Relaxed structures from a DFT study of Sn on Ga's site next to Zn on Ga's site in Ga2O3 (C2/m)

They can include metastable forms and reference structures, such as a clean host or a free molecule. Learned potentials proposed many of the starting structures, and made any amorphous part.

A periodic cell (Ga66O102SnZn), relaxed in DD-r2SCAN (26.5% exact exchange):
170
Lattice="-3.3153 -4.5262 -11.2031 -1.3831 -12.0698 5.6015 -10.7797 6.0349 -5.6015" pbc="T T T"
Ga -13.387 1.505 -15.15
O -12.942 -4.532 -13.397
O -12.951 -1.509 -13.392
O -12.927 1.516 -13.388
Ga -10.09 -3.023 -12.853
Ga -10.095 -0.006 -12.86
O -9.11 -4.536 -12.566
O -9.11 -1.517 -12.572
Ga -13.302 -6.036 -12.248
Ga -13.285 -3.023 -12.246
Ga -13.274 0.004 -12.239
O -11.423 -6.039 -11.567
O -5.33 -4.541 -11.557
O -11.422 -3.022 -11.564
O -11.421 -0.009 -11.555
O -13.468 -7.544 -10.854
O -7.374 -6.042 -10.853
O -13.464 -4.528 -10.852
O -7.374 -3.047 -10.845
O -13.457 -1.509 -10.849
Ga -11.585 -10.574 -10.169
Ga -11.6 -7.54 -10.183
Ga -5.491 -6.031 -10.171
Ga -11.598 -4.515 -10.179
Ga -5.495 -3.019 -10.164
Ga -11.589 -1.504 -10.165
Ga -11.577 1.506 -10.164
O -9.704 -7.538 -9.834
O -3.596 -6.034 -9.836
O -9.705 -4.511 -9.848
O -9.704 -1.509 -9.833
O -9.681 1.502 -9.842
Ga -8.718 -9.063 -9.609
Ga -8.724 -6.018 -9.608
Ga -8.705 -3.007 -9.568
Ga -8.692 -0.011 -9.563
O -11.945 -12.083 -9.024
O -11.958 -9.049 -9.048
O -5.831 -7.533 -9.014
O -11.949 -6.025 -9.034
O -5.841 -4.531 -9.012
O -11.942 -3.014 -9.016
O -5.825 -1.524 -9.002
O -11.934 0.004 -9.011
O -11.917 3.016 -9.009
O -8.182 -9.023 -7.882
O -8.172 -12.197 -7.845
O -8.269 -5.961 -7.83
O -8.255 -2.99 -7.801
O -8.258 0.009 -7.791
Ga -5.398 -13.582 -7.252
Ga -11.554 -9.087 -7.28
Ga -5.326 -7.54 -7.269
Ga -11.539 -5.999 -7.273
Ga -5.39 -4.523 -7.252
Ga -11.484 -3.006 -7.256
Ga -11.477 0.005 -7.25
Ga -5.41 -10.564 -7.232
Ga -5.391 -1.51 -7.246
Ga -11.472 3.019 -7.246
O -4.41 -12.074 -6.975
O -10.555 -10.552 -6.997
O -4.392 -9.062 -6.97
O -10.58 -7.542 -7.004
O -4.385 -6.018 -6.964
O -10.501 -4.524 -6.975
O -4.407 -3.019 -6.952
O -10.493 -1.505 -6.966
O -10.489 1.511 -6.964
O -10.483 4.527 -6.972
Zn -8.59 -10.641 -6.688
Ga -8.585 -13.589 -6.64
Sn -8.604 -7.554 -6.636
Ga -8.605 -4.457 -6.64
Ga -2.52 -3.015 -6.63
Ga -8.598 -1.485 -6.644
Ga -8.596 1.511 -6.639
O -6.657 -7.508 -5.965
O -12.817 -6.027 -5.953
O -6.726 -4.526 -5.964
O -6.724 -1.511 -5.959
O -6.728 1.503 -5.953
O -6.698 -13.613 -5.947
O -6.657 -10.551 -5.888
O -12.822 -9.042 -5.946
O -8.742 -12.176 -5.207
O -8.742 -8.979 -5.171
O -8.765 -6.004 -5.233
O -2.671 -4.521 -5.243
O -8.765 -3.013 -5.247
O -2.686 -1.503 -5.235
O -8.765 -0.002 -5.243
O -8.76 3.014 -5.246
Ga -6.894 -12.076 -4.568
Ga -12.977 -7.544 -4.558
Ga -6.883 -3.008 -4.568
Ga -6.894 0.001 -4.56
Ga -6.892 3.009 -4.561
Ga -6.861 -9.097 -4.527
Ga -6.843 -6.015 -4.537
O -11.071 -7.54 -4.258
O -11.072 -4.523 -4.251
O -4.98 -15.099 -4.23
O -4.989 -12.078 -4.217
O -4.973 -9.05 -4.217
O -4.965 -6.026 -4.236
O -4.992 -3.018 -4.234
O -11.074 -1.506 -4.245
O -5.002 -0.001 -4.233
O -11.07 1.513 -4.237
Ga -3.987 -4.515 -3.951
Ga -10.096 -3.012 -3.952
Ga -10.093 0.001 -3.951
Ga -10.079 3.017 -3.953
Ga -4.007 -13.584 -3.947
Ga -4.003 -10.571 -3.95
Ga -10.105 -9.056 -3.93
Ga -3.99 -7.543 -3.948
Ga -10.11 -6.028 -3.931
Ga -4.014 -1.504 -3.949
O -7.246 -10.576 -3.382
O -7.188 -7.535 -3.419
O -7.225 -4.518 -3.415
O -7.236 -1.513 -3.415
O -7.243 1.502 -3.408
O -3.547 -13.579 -2.182
O -3.546 -10.566 -2.185
O -9.636 -9.048 -2.18
O -3.541 -7.542 -2.188
O -9.625 -6.035 -2.189
O -3.539 -4.524 -2.192
O -9.631 -3.02 -2.195
O -3.548 -1.515 -2.192
O -3.552 1.48 -2.188
Ga -6.774 -4.523 -1.651
Ga -6.783 -1.513 -1.655
Ga -6.776 -10.563 -1.629
Ga -6.767 -7.541 -1.646
O -5.786 -9.053 -1.368
O -5.784 -6.028 -1.369
O -11.866 -4.53 -1.373
O -5.789 -3.016 -1.36
O -5.793 -12.072 -1.346
Ga -3.907 -12.068 -1.03
Ga -3.892 -9.052 -1.037
Ga -9.974 -7.542 -1.03
Ga -3.886 -6.036 -1.041
Ga -9.978 -4.525 -1.037
Ga -3.886 -3.02 -1.046
Ga -3.894 -0.007 -1.038
O -2.023 -9.053 -0.36
O -8.101 -7.544 -0.366
O -2.019 -6.031 -0.354
O -8.101 -4.526 -0.366
O -2.017 -3.015 -0.355
O -4.06 -7.542 0.348
O -10.141 -6.041 0.35
O -4.056 -4.523 0.338
O -4.068 -10.558 0.364
Ga -2.195 -10.559 1.039
Ga -2.194 -7.541 1.047
Ga -2.187 -4.526 1.044
O -6.388 -9.068 1.339
O -6.375 -6.054 1.357
Ga -5.385 -7.571 1.648
Ga -5.395 -10.563 1.658
O -2.522 -12.071 2.191
O -2.508 -9.059 2.183
O -2.521 -6.03 2.196
Ga -2.077 -12.07 3.956

A periodic cell (Ga66O102SnZn, charge +2, net moment 2 μB), relaxed in r2SCAN:
170
Lattice="-3.3555 -4.5596 -11.2827 -1.3864 -12.1589 5.6413 -10.8701 6.0794 -5.6413" pbc="T T T"
Ga -13.542 1.514 -15.252
O -13.046 -4.557 -13.493
O -13.051 -1.511 -13.487
O -13.047 1.533 -13.485
Ga -10.182 -3.063 -12.946
Ga -10.222 -0.055 -12.941
O -9.185 -4.574 -12.658
O -9.19 -1.541 -12.659
Ga -13.402 -6.07 -12.34
Ga -13.388 -3.037 -12.332
Ga -13.412 0.005 -12.325
O -11.514 -6.086 -11.65
O -5.395 -4.567 -11.635
O -11.516 -3.039 -11.64
O -11.533 0.003 -11.639
O -13.57 -7.622 -10.915
O -7.447 -6.086 -10.932
O -13.568 -4.564 -10.933
O -7.447 -3.046 -10.926
O -13.57 -1.515 -10.924
Ga -11.69 -10.676 -10.296
Ga -11.68 -7.562 -10.282
Ga -5.564 -6.085 -10.228
Ga -11.695 -4.539 -10.237
Ga -5.562 -3.05 -10.233
Ga -11.688 -1.513 -10.232
Ga -11.741 1.535 -10.235
O -9.742 1.514 -10.056
O -9.805 -10.652 -9.854
O -9.779 -7.607 -9.868
O -3.655 -6.087 -9.899
O -9.788 -4.546 -9.915
O -9.775 -1.514 -9.92
Ga -8.787 -9.139 -9.666
Ga -8.796 -6.058 -9.668
Ga -8.786 -3.033 -9.628
Ga -8.761 -0.02 -9.628
O -12.027 -12.155 -9.074
O -12.01 -9.132 -9.129
O -5.933 -7.607 -9.064
O -12.053 -6.069 -9.1
O -5.917 -4.565 -9.074
O -12.047 -3.026 -9.074
O -5.911 -1.53 -9.072
O -12.013 0.017 -9.079
O -12.021 3.036 -9.044
O -8.335 -9.204 -7.872
O -8.297 -6.006 -7.887
O -8.313 -3.008 -7.856
O -8.32 0.022 -7.861
O -8.33 -12.186 -7.845
Ga -5.441 -13.683 -7.301
Ga -5.412 -10.644 -7.305
Zn -11.689 -9.14 -7.28
Ga -5.38 -7.601 -7.32
Ga -11.628 -6.046 -7.32
Ga -5.455 -4.557 -7.301
Ga -11.579 -3.025 -7.3
Ga -5.448 -1.522 -7.297
Ga -11.572 0.008 -7.296
Ga -11.571 3.043 -7.273
O -4.438 -12.169 -7.009
O -4.425 -9.125 -7.014
O -10.64 -7.557 -7.038
O -4.444 -6.066 -7.012
O -10.585 -4.55 -7.024
O -4.459 -3.042 -7.01
O -10.578 -1.51 -7.018
O -10.563 1.525 -7.043
O -10.575 4.565 -7.005
O -10.57 -10.696 -6.89
Ga -8.665 -13.718 -6.683
Ga -8.598 -10.716 -6.655
Sn -8.691 -7.593 -6.683
Ga -8.681 -4.484 -6.688
Ga -2.561 -3.036 -6.669
Ga -8.674 -1.495 -6.692
Ga -8.664 1.522 -6.676
O -6.775 -13.683 -5.997
O -6.752 -10.637 -5.993
O -6.732 -7.605 -6.002
O -12.924 -6.073 -5.989
O -6.793 -4.564 -5.996
O -6.789 -1.513 -6.001
O -6.78 1.523 -5.998
O -12.979 -9.123 -5.912
O -8.807 -12.174 -5.277
O -8.817 -9.148 -5.259
O -8.835 -6.055 -5.251
O -2.739 -4.574 -5.277
O -8.842 -3.032 -5.285
O -2.73 -1.506 -5.274
O -8.837 0.008 -5.292
O -8.829 3.048 -5.283
Ga -6.918 -12.184 -4.576
Ga -13.09 -7.604 -4.586
Ga -6.92 -6.054 -4.56
Ga -6.953 -3.028 -4.598
Ga -6.952 0 -4.593
Ga -6.944 3.023 -4.589
Ga -6.891 -9.146 -4.548
O -5.039 -15.202 -4.269
O -5.019 -12.163 -4.262
O -5.005 -9.127 -4.26
O -11.154 -7.598 -4.282
O -5.034 -6.089 -4.251
O -11.17 -4.548 -4.265
O -5.052 -3.04 -4.257
O -11.164 -1.513 -4.262
O -5.05 0 -4.261
O -11.16 1.525 -4.271
Ga -4.043 -13.687 -3.971
Ga -4.013 -10.65 -3.97
Ga -10.178 -9.109 -3.965
Ga -4.02 -7.601 -3.972
Ga -4.06 -4.557 -3.969
Ga -10.176 -3.03 -3.975
Ga -4.06 -1.519 -3.975
Ga -10.169 0.004 -3.98
Ga -10.164 3.04 -3.975
Ga -10.204 -6.064 -3.948
O -7.286 -10.654 -3.429
O -7.289 -7.603 -3.445
O -7.303 -4.55 -3.429
O -7.313 -1.521 -3.439
O -7.31 1.516 -3.433
O -3.56 -13.691 -2.201
O -3.56 -10.647 -2.197
O -9.707 -9.126 -2.21
O -3.566 -7.6 -2.198
O -9.701 -6.083 -2.191
O -3.575 -4.564 -2.203
O -9.7 -3.041 -2.201
O -3.565 -1.53 -2.21
O -3.565 1.505 -2.209
Ga -6.822 -10.645 -1.65
Ga -6.821 -7.604 -1.666
Ga -6.82 -4.558 -1.664
Ga -6.824 -1.527 -1.676
O -5.834 -12.166 -1.373
O -5.832 -9.121 -1.381
O -11.962 -4.563 -1.37
O -5.834 -3.041 -1.352
O -5.842 -6.082 -1.347
Ga -3.917 -3.043 -1.056
Ga -3.918 -0.013 -1.055
Ga -3.932 -12.161 -1.034
Ga -3.922 -9.124 -1.045
Ga -10.064 -7.607 -1.043
Ga -3.917 -6.085 -1.049
Ga -10.057 -4.555 -1.041
O -2.04 -9.112 -0.351
O -8.167 -7.605 -0.366
O -2.035 -6.074 -0.353
O -8.155 -4.564 -0.365
O -2.04 -3.045 -0.341
O -4.099 -10.632 0.362
O -4.097 -7.592 0.364
O -10.223 -6.073 0.373
O -4.092 -4.567 0.353
Ga -2.215 -10.635 1.051
Ga -2.203 -7.598 1.051
Ga -2.2 -4.564 1.052
O -6.427 -9.127 1.376
Ga -5.432 -10.647 1.663
Ga -5.426 -7.62 1.658
O -2.545 -12.161 2.21
O -2.563 -9.115 2.212
O -2.557 -6.079 2.215
Ga -2.094 -12.159 3.985

A periodic cell (Ga66O102SnZn), relaxed in r2SCAN:
170
Lattice="-3.3555 -4.5596 -11.2827 -1.3864 -12.1589 5.6413 -10.8701 6.0794 -5.6413" pbc="T T T"
Ga -13.51 1.517 -15.255
O -13.051 -4.565 -13.491
O -13.059 -1.52 -13.487
O -13.036 1.527 -13.483
Ga -10.188 -0.005 -12.953
Ga -10.184 -3.045 -12.947
O -9.197 -4.569 -12.657
O -9.197 -1.527 -12.664
Ga -13.421 -6.081 -12.336
Ga -13.404 -3.045 -12.334
Ga -13.393 0.004 -12.327
O -11.526 -6.083 -11.647
O -5.386 -4.573 -11.637
O -11.524 -3.044 -11.644
O -11.523 -0.009 -11.635
O -13.586 -7.599 -10.934
O -7.446 -6.086 -10.933
O -13.583 -4.562 -10.932
O -7.446 -3.068 -10.924
O -13.576 -1.52 -10.928
Ga -11.702 -7.596 -10.253
Ga -11.701 -4.549 -10.25
Ga -11.687 -10.652 -10.241
Ga -5.546 -6.075 -10.242
Ga -5.551 -3.041 -10.235
Ga -11.691 -1.516 -10.236
Ga -11.679 1.517 -10.235
O -9.792 -7.594 -9.899
O -3.636 -6.079 -9.905
O -9.793 -4.544 -9.916
O -9.791 -1.52 -9.901
O -9.769 1.513 -9.91
Ga -8.798 -9.13 -9.674
Ga -8.805 -6.062 -9.676
Ga -8.785 -3.029 -9.634
Ga -8.77 -0.011 -9.629
O -12.058 -12.172 -9.088
O -12.071 -9.117 -9.112
O -5.897 -7.588 -9.079
O -12.062 -6.069 -9.099
O -5.906 -4.564 -9.077
O -12.055 -3.037 -9.081
O -5.891 -1.535 -9.067
O -12.047 0.004 -9.075
O -12.03 3.038 -9.074
O -8.236 -12.282 -7.898
O -8.244 -9.099 -7.937
O -8.33 -6.003 -7.887
O -8.32 -3.013 -7.856
O -8.323 0.009 -7.846
Ga -5.449 -13.682 -7.306
Ga -5.462 -10.642 -7.285
Ga -11.652 -9.157 -7.334
Ga -5.376 -7.596 -7.324
Ga -11.637 -6.043 -7.327
Ga -5.441 -4.556 -7.306
Ga -11.583 -3.028 -7.31
Ga -5.442 -1.521 -7.3
Ga -11.575 0.005 -7.304
Ga -11.57 3.041 -7.3
O -10.674 -7.599 -7.057
O -4.453 -12.163 -7.027
O -10.64 -10.631 -7.048
O -4.436 -9.129 -7.022
O -4.428 -6.062 -7.016
O -10.591 -4.557 -7.027
O -4.451 -3.041 -7.003
O -10.583 -1.516 -7.018
O -10.579 1.522 -7.016
O -10.573 4.56 -7.024
Ga -8.661 -13.689 -6.688
Zn -8.665 -10.719 -6.735
Sn -8.68 -7.611 -6.686
Ga -8.68 -4.49 -6.688
Ga -2.549 -3.038 -6.678
Ga -8.673 -1.496 -6.692
Ga -8.671 1.522 -6.687
O -6.758 -13.712 -5.987
O -12.928 -9.109 -5.985
O -6.714 -7.566 -6.003
O -12.923 -6.071 -5.993
O -6.785 -4.559 -6.004
O -6.783 -1.522 -5.999
O -6.787 1.514 -5.993
O -6.719 -10.63 -5.929
O -8.84 -6.045 -5.27
O -2.699 -4.555 -5.282
O -8.84 -3.034 -5.287
O -2.714 -1.514 -5.275
O -8.84 -0.001 -5.283
O -8.835 3.036 -5.286
O -8.816 -12.261 -5.248
O -8.817 -9.055 -5.211
Ga -6.953 -12.164 -4.6
Ga -6.919 -9.163 -4.559
Ga -13.083 -7.6 -4.589
Ga -6.902 -6.06 -4.568
Ga -6.942 -3.03 -4.599
Ga -6.952 0.001 -4.591
Ga -6.95 3.031 -4.593
O -5.024 -15.21 -4.258
O -11.162 -7.596 -4.288
O -5.009 -6.071 -4.264
O -11.163 -4.557 -4.279
O -5.035 -3.041 -4.262
O -11.164 -1.517 -4.273
O -5.046 -0.001 -4.26
O -11.161 1.524 -4.266
O -5.033 -12.167 -4.245
O -5.017 -9.117 -4.246
Ga -4.043 -13.684 -3.972
Ga -4.039 -10.649 -3.975
Ga -10.188 -9.123 -3.955
Ga -4.025 -7.599 -3.973
Ga -10.194 -6.073 -3.956
Ga -4.023 -4.549 -3.977
Ga -10.179 -3.035 -3.978
Ga -4.05 -1.516 -3.975
Ga -10.175 0.001 -3.977
Ga -10.162 3.039 -3.978
O -7.315 -10.654 -3.407
O -7.258 -7.591 -3.443
O -7.294 -4.551 -3.439
O -7.305 -1.524 -3.44
O -7.312 1.513 -3.433
O -3.568 -13.679 -2.197
O -3.567 -10.644 -2.2
O -9.703 -9.115 -2.195
O -3.562 -7.597 -2.202
O -9.693 -6.08 -2.204
O -3.56 -4.558 -2.207
O -9.699 -3.043 -2.21
O -3.569 -1.526 -2.207
O -3.573 1.492 -2.203
Ga -6.821 -7.597 -1.66
Ga -6.828 -4.556 -1.664
Ga -6.837 -1.523 -1.669
Ga -6.831 -10.641 -1.644
O -5.84 -12.161 -1.358
O -5.833 -9.12 -1.38
O -5.83 -6.073 -1.381
O -11.96 -4.563 -1.385
O -5.836 -3.038 -1.371
Ga -3.918 -3.042 -1.055
Ga -3.939 -12.157 -1.038
Ga -3.924 -9.118 -1.045
Ga -10.053 -7.598 -1.039
Ga -3.917 -6.081 -1.049
Ga -10.057 -4.559 -1.046
Ga -3.926 -0.007 -1.047
O -2.039 -9.12 -0.36
O -8.163 -7.6 -0.366
O -2.034 -6.075 -0.354
O -8.163 -4.559 -0.366
O -2.033 -3.037 -0.355
O -4.091 -7.597 0.349
O -10.219 -6.085 0.349
O -4.087 -4.556 0.339
O -4.1 -10.636 0.365
Ga -2.21 -10.636 1.048
Ga -2.209 -7.596 1.056
Ga -2.202 -4.56 1.052
O -6.435 -9.135 1.351
O -6.422 -6.099 1.369
Ga -5.435 -10.641 1.672
Ga -5.424 -7.627 1.665
O -2.547 -12.16 2.207
O -2.533 -9.126 2.198
O -2.546 -6.075 2.211
Ga -2.087 -12.159 3.982

A periodic cell (Ga66O102SnZn, charge +2, net moment 2 μB), relaxed in HSEsol:
170
Lattice="-3.3306 -4.5281 -11.1936 -1.3762 -12.0749 5.5968 -10.7897 6.0374 -5.5968" pbc="T T T"
Ga -13.45 1.5 -15.129
O -12.952 -4.52 -13.392
O -12.953 -1.495 -13.382
O -12.937 1.528 -13.38
Ga -10.105 -3.042 -12.844
Ga -10.163 -0.066 -12.837
O -9.114 -4.541 -12.558
O -9.124 -1.529 -12.558
Ga -13.304 -6.022 -12.255
Ga -13.286 -3.011 -12.237
Ga -13.317 0.01 -12.229
O -11.427 -6.033 -11.576
O -5.359 -4.538 -11.543
O -11.431 -3.014 -11.549
O -11.459 0.001 -11.547
O -13.463 -4.534 -10.851
O -13.453 -7.583 -10.809
O -7.398 -6.049 -10.845
O -7.392 -3.024 -10.843
O -13.469 -1.505 -10.838
Ga -11.582 -7.467 -10.249
Ga -11.61 -4.493 -10.157
Ga -5.521 -3.031 -10.154
Ga -11.603 -1.497 -10.152
Ga -11.673 1.528 -10.151
Ga -5.529 -6.044 -10.147
O -9.649 1.501 -10.073
O -9.703 -1.505 -9.85
O -9.752 -10.568 -9.752
O -9.722 -7.562 -9.778
O -3.632 -6.047 -9.821
O -9.718 -4.516 -9.842
Ga -8.718 -9.077 -9.589
Ga -8.738 -6.019 -9.592
Ga -8.721 -3.014 -9.556
Ga -8.693 -0.024 -9.567
O -11.92 -12.07 -9.006
O -11.876 -9.078 -9.019
O -5.893 -7.557 -8.991
O -11.954 -6.023 -9.038
O -5.875 -4.535 -9.005
O -11.956 -2.998 -9.002
O -5.864 -1.523 -9.001
O -11.905 0.023 -9.007
O -11.923 3.01 -8.962
O -8.288 -12.093 -7.781
O -8.293 -9.145 -7.803
O -8.238 -5.965 -7.825
O -8.257 -2.987 -7.796
O -8.274 0.026 -7.81
Ga -5.336 -7.548 -7.262
Ga -11.543 -5.998 -7.265
Ga -5.36 -10.57 -7.248
Ga -5.418 -4.525 -7.245
Ga -11.493 -3 -7.238
Ga -5.406 -1.513 -7.24
Ga -11.484 0.01 -7.233
Ga -11.485 3.023 -7.204
Zn -11.591 -9.048 -7.128
O -4.386 -9.06 -6.957
O -10.545 -7.491 -6.99
O -4.411 -6.021 -6.961
O -10.507 -4.515 -6.97
O -4.427 -3.023 -6.953
O -10.5 -1.498 -6.958
O -10.484 1.515 -6.981
O -4.401 -12.087 -6.95
O -10.499 4.535 -6.941
O -10.506 -10.631 -6.743
Ga -8.597 -13.621 -6.633
Ga -8.51 -10.644 -6.591
Sn -8.616 -7.537 -6.63
Ga -8.619 -4.452 -6.635
Ga -2.547 -3.014 -6.612
Ga -8.61 -1.483 -6.645
Ga -8.602 1.508 -6.625
O -6.723 -13.589 -5.952
O -6.679 -7.553 -5.958
O -6.743 -1.502 -5.96
O -6.732 1.511 -5.956
O -6.689 -10.562 -5.944
O -12.826 -6.032 -5.942
O -6.747 -4.534 -5.949
O -12.918 -9.059 -5.84
O -8.772 0.009 -5.255
O -8.726 -12.094 -5.235
O -8.74 -9.082 -5.222
O -8.769 -6.016 -5.209
O -2.731 -4.551 -5.232
O -8.777 -3.011 -5.243
O -2.718 -1.487 -5.23
O -8.761 3.03 -5.244
Ga -6.907 -3.009 -4.565
Ga -6.903 -0.001 -4.563
Ga -6.893 2.99 -4.554
Ga -6.86 -12.105 -4.536
Ga -6.833 -9.085 -4.514
Ga -13.006 -7.553 -4.538
Ga -6.872 -6.011 -4.525
O -11.073 -7.549 -4.258
O -5.004 -15.099 -4.233
O -4.977 -12.079 -4.23
O -4.964 -9.066 -4.227
O -5.003 -6.051 -4.217
O -11.086 -4.518 -4.232
O -5.023 -3.016 -4.224
O -11.083 -1.503 -4.226
O -5.018 0.006 -4.231
O -11.079 1.516 -4.24
Ga -10.095 0.005 -3.956
Ga -4.017 -13.595 -3.936
Ga -3.979 -10.578 -3.94
Ga -10.099 -9.048 -3.949
Ga -3.99 -7.549 -3.942
Ga -10.131 -6.025 -3.917
Ga -4.043 -4.526 -3.937
Ga -10.101 -3.01 -3.939
Ga -4.039 -1.504 -3.946
Ga -10.089 3.019 -3.948
O -7.227 -10.582 -3.404
O -7.233 -7.554 -3.424
O -7.246 -4.519 -3.401
O -7.259 -1.509 -3.42
O -7.258 1.502 -3.406
O -3.518 -13.603 -2.184
O -3.528 -10.576 -2.18
O -9.652 -9.071 -2.204
O -3.545 -7.547 -2.179
O -9.633 -6.042 -2.169
O -3.561 -4.533 -2.184
O -9.629 -3.023 -2.177
O -3.55 -1.519 -2.192
O -3.543 1.497 -2.194
Ga -6.758 -7.557 -1.664
Ga -6.764 -1.513 -1.676
Ga -6.768 -10.577 -1.638
Ga -6.77 -4.528 -1.65
O -5.786 -12.086 -1.368
O -5.784 -9.064 -1.371
O -11.873 -4.533 -1.355
O -5.803 -6.042 -1.327
O -5.797 -3.021 -1.333
Ga -3.898 -12.082 -1.026
Ga -3.889 -9.064 -1.036
Ga -9.995 -7.561 -1.046
Ga -3.891 -6.044 -1.038
Ga -9.99 -4.525 -1.029
Ga -3.891 -3.021 -1.047
Ga -3.888 -0.011 -1.048
O -8.106 -7.568 -0.382
O -2.027 -9.046 -0.346
O -2.023 -6.032 -0.348
O -8.09 -4.534 -0.342
O -2.031 -3.024 -0.335
O -4.066 -10.558 0.356
O -4.072 -7.534 0.364
O -10.134 -6.024 0.386
O -4.064 -4.536 0.352
Ga -8.26 -6.117 0.929
Ga -2.198 -10.563 1.043
Ga -2.19 -7.547 1.045
Ga -2.185 -4.533 1.043
O -6.381 -9.062 1.357
Ga -5.391 -10.571 1.645
Ga -5.395 -7.562 1.645
O -2.522 -12.077 2.194
O -2.541 -9.053 2.194
O -2.536 -6.036 2.199
Ga -2.067 -9.062 3.949
Ga -2.079 -12.073 3.958

A periodic cell (Ga66O102SnZn, charge +1, net moment 1 μB), relaxed in HSEsol:
170
Lattice="-3.3306 -4.5281 -11.1936 -1.3762 -12.0749 5.5968 -10.7897 6.0374 -5.5968" pbc="T T T"
Ga -13.449 1.486 -15.19
O -12.959 -4.534 -13.392
O -12.959 -1.531 -13.389
O -12.947 1.465 -13.419
Ga -10.111 -3.019 -12.841
Ga -10.1 0.003 -12.849
O -9.122 -4.526 -12.557
O -9.122 -1.518 -12.565
Ga -13.312 -6.031 -12.256
Ga -13.307 -3.037 -12.236
Ga -13.308 -0.064 -12.225
O -11.436 -6.03 -11.571
O -11.445 0.009 -11.552
O -5.351 -4.531 -11.543
O -11.439 -3.02 -11.547
O -13.453 -7.573 -10.822
O -7.402 -6.043 -10.83
O -13.473 -4.537 -10.846
O -7.397 -3.024 -10.838
O -13.477 -1.514 -10.84
Ga -11.569 -7.476 -10.233
Ga -5.53 -6.049 -10.156
Ga -5.527 -3.018 -10.165
Ga -11.595 -1.505 -10.157
Ga -11.605 -4.507 -10.147
Ga -11.574 1.504 -10.102
O -9.713 -7.555 -9.811
O -3.628 -6.058 -9.837
O -9.711 -4.53 -9.829
O -9.705 -1.509 -9.832
O -9.689 1.506 -9.82
Ga -8.704 -0.008 -9.551
Ga -8.7 -9.053 -9.527
Ga -8.72 -6.033 -9.526
Ga -8.722 -3.021 -9.541
O -11.948 -12.077 -9.021
O -11.891 -9.054 -8.999
O -5.863 -7.551 -8.999
O -11.949 -6.032 -9.021
O -5.868 -4.533 -9.023
O -11.96 -3.005 -9.006
O -5.868 -1.506 -9.02
O -11.951 -0.001 -8.998
O -11.966 3.022 -8.967
O -8.201 -12.095 -7.79
O -8.219 -9.054 -7.781
O -8.201 -6.01 -7.786
O -8.25 -3.015 -7.781
O -8.246 -0.007 -7.787
Ga -11.479 -6.036 -7.252
Ga -5.465 -4.565 -7.261
Ga -5.461 -1.475 -7.26
Ga -5.4 -10.573 -7.243
Ga -5.396 -7.556 -7.242
Ga -11.492 -3.009 -7.246
Ga -11.487 0.004 -7.234
Ga -11.482 3.022 -7.215
Zn -11.375 -9.053 -7.085
O -4.414 -12.085 -6.952
O -10.427 -10.644 -6.963
O -4.41 -9.064 -6.957
O -10.426 -7.461 -6.959
O -4.412 -6.033 -6.968
O -10.506 -4.512 -6.966
O -4.498 -3.02 -6.988
O -10.504 -1.504 -6.958
O -10.495 1.51 -6.957
O -10.494 4.536 -6.947
Ga -8.604 -13.584 -6.636
Ga -8.583 -10.577 -6.647
Ga -8.58 -7.532 -6.644
Ga -8.617 -4.523 -6.629
Sn -2.536 -3.017 -6.601
Ga -8.615 -1.509 -6.634
Ga -8.599 1.501 -6.643
O -12.821 -6.045 -5.955
O -6.727 1.509 -5.951
O -6.72 -13.599 -5.946
O -6.722 -10.57 -5.949
O -6.72 -7.54 -5.948
O -6.736 -4.521 -5.939
O -6.742 -1.502 -5.945
O -12.824 -9.054 -5.839
O -8.764 3.025 -5.25
O -8.752 -12.095 -5.24
O -8.753 -9.056 -5.246
O -8.753 -6.016 -5.232
O -2.715 -4.563 -5.215
O -8.772 -3.014 -5.239
O -2.715 -1.468 -5.216
O -8.772 0.002 -5.247
Ga -6.9 -12.069 -4.566
Ga -6.895 -9.056 -4.563
Ga -6.9 -6.037 -4.555
Ga -6.902 -3.018 -4.562
Ga -6.906 0.004 -4.559
Ga -6.898 3.001 -4.552
Ga -12.95 -7.539 -4.507
O -4.991 -3.011 -4.252
O -5 -15.096 -4.2
O -5.003 -12.058 -4.24
O -4.999 -9.049 -4.235
O -11.065 -7.552 -4.215
O -5.006 -6.043 -4.23
O -11.079 -4.535 -4.229
O -11.083 -1.514 -4.231
O -5.009 0.018 -4.234
O -11.081 1.504 -4.238
Ga -4.037 -13.565 -3.997
Ga -4.011 -10.552 -3.956
Ga -10.07 -9.062 -3.956
Ga -10.082 -6.038 -3.952
Ga -10.1 -0.005 -3.958
Ga -10.089 3.005 -3.957
Ga -4.012 -7.545 -3.944
Ga -4.051 -4.534 -3.908
Ga -10.1 -3.022 -3.949
Ga -4.051 -1.489 -3.909
O -7.24 -10.564 -3.408
O -7.247 -7.547 -3.412
O -7.227 -4.522 -3.404
O -7.234 -1.51 -3.415
O -7.256 1.505 -3.406
O -3.534 -13.538 -2.226
O -3.545 -10.541 -2.195
O -9.622 -9.066 -2.192
O -3.55 -7.533 -2.185
O -9.63 -6.04 -2.182
O -3.558 -4.523 -2.169
O -9.632 -3.023 -2.185
O -3.555 -1.505 -2.169
O -3.543 1.506 -2.185
Ga -6.762 -7.55 -1.665
Ga -6.765 -1.504 -1.661
Ga -6.777 -10.56 -1.649
Ga -6.767 -4.527 -1.647
O -5.789 -12.079 -1.371
O -5.786 -9.057 -1.361
O -5.792 -3.015 -1.353
O -5.793 -6.038 -1.349
O -11.874 -4.528 -1.34
Ga -9.975 -7.565 -1.063
Ga -3.895 -12.007 -1.03
Ga -3.894 -9.034 -1.035
Ga -3.896 -6.034 -1.022
Ga -9.975 -4.531 -1.047
Ga -3.898 -3.015 -1.017
Ga -3.9 0.007 -1.025
O -2.027 -9.052 -0.353
O -8.101 -7.554 -0.377
O -2.024 -6.035 -0.348
O -8.092 -4.527 -0.348
O -2.027 -3.018 -0.341
O -4.064 -10.556 0.357
O -4.067 -7.539 0.361
O -10.121 -6.011 0.373
O -4.062 -4.527 0.364
Ga -2.18 -10.562 1.034
Ga -2.189 -7.547 1.043
Ga -8.237 -6.107 0.96
Ga -2.187 -4.532 1.049
O -6.378 -9.047 1.362
O -6.382 -6.023 1.382
Ga -5.391 -10.553 1.656
Ga -5.387 -7.544 1.664
O -2.532 -12.068 2.194
O -2.528 -9.063 2.184
O -2.529 -6.042 2.191
Ga -2.078 -9.061 3.943
Ga -2.073 -12.07 3.955
